Computed values

1. Li3CuMgBeAl4Se2S8 [P1]: DFT (r2SCAN) formation energy -1.29 eV/atom
2. triclinic AgVWO6 [P-1, #2]: DFT (r2SCAN) formation energy -2.05 eV/atom
3. Cd2Al6Te11 [C2]: r²SCAN+rVV10 formation energy -0.53 eV/atom
4. orthorhombic NbVO5 [P2_12_12_1, #19], NM calculation: DFT (r2SCAN) formation energy -2.73 eV/atom
5. tetragonal SrSnO3 [I4/mmm, #139]: r²SCANh formation energy -2.47 eV/atom
6. hexagonal Mn2MoN3 [P6_3/mmc, #194]: DFT (r2SCAN) formation energy -0.61 eV/atom
7. monoclinic Cs6BSb3 [P2_1/m, #11]: r²SCAN+rVV10 formation energy -0.41 eV/atom
8. tetragonal NaAlGeTe4 [I-4, #82]: r²SCAN+rVV10 formation energy -0.46 eV/atom
9. hexagonal Mg2In4Te5 [P-6m2, #187]: r²SCAN+rVV10 formation energy -0.54 eV/atom
10. rhombohedral LiMgPO4 [R3, #146]: DFT (r2SCAN) formation energy -2.74 eV/atom
11. rhombohedral Ca2AgO2Cl [R-3m, #166]: DFT (r2SCAN) formation energy -2.35 eV/atom
12. hexagonal InAl2N3 [P6_3mc, #186]: r²SCAN+rVV10 formation energy -1.06 eV/atom
13. monoclinic Ga9Ge2SiBiAs5 [C2, #5]: DFT (r2SCAN) formation energy -0.16 eV/atom
14. monoclinic Hf3Sn5O16 [C2, #5]: r²SCAN+rVV10 formation energy -2.64 eV/atom
15. tetragonal NaNb4In [P4/nmm, #129]: r²SCAN+rVV10 formation energy -0.02 eV/atom
16. monoclinic RbSc4S6 [P2/m, #10]: DFT (r2SCAN) formation energy -2.12 eV/atom